DFT results

1. Lu3O4 (C2/m): r2SCAN+rVV10 calculated minimum direct energy gap 1.84 eV
2. NaBiAlOsO6 (R3): hybrid DFT (HSE06) calculated minimum direct energy gap 2.38 eV, mass density 8.20 g cm⁻³, energy above the convex hull of competing phases 67 meV per atom
3. Ni2CoMoO6 (Pc): r2SCAN+U calculated minimum direct energy gap 1.78 eV
4. Cr(OH)Cl2·H2O (I41): r2SCAN+U calculated minimum direct energy gap 2.54 eV